Simulation summary

formula  symmetry  case  theory  result
antimony(III) selenide  -  2D sheet, biaxial in-plane strain ε = +1%  DFT (PBE)  strain energy per atom 0.632 meV atom⁻¹; average in-plane stress σ2D (+ tensile, − compressive) 0.266 N/m
Rb₃CrCl₆  I4/mmm  -  DFT (PBEsol)  largest single-site spin moment (m_max) 2.821 μB
Nb5Mn5Si6  P31m  -  DFT (PBE)  total magnetic moment per atom 0.6 μB/atom
VSnS4  P2/m  -  PBE+D3(BJ)  lattice constant a 5.419 Å; unit-cell edge length b 3.441 Å; cell length c 6.268 Å; density ρ 4.232 g/cc; ⟨dNN⟩ 2.407 Å; cell angle beta (conventional cell) 90.78 degrees